Simulation summary

ZrNi5Al4 (space group P4/mmm) / DFT-PBEsol / minimum optical phonon frequency ω_min at the Γ point (imaginary modes negative): 86.68 cm⁻¹
YGaSe2 (11-20) surface (space group R-3m), film 8.1 angstroms in thickness / BEEF-vdW / ionization potential (IP): 4.59 eV